First-principles data

r²SCAN+U+rVV10 gives NiSO₄ (space group Cmcm, no. 63) a modulus of elasticity in shear of 62 GPa and a Young modulus of 153 GPa.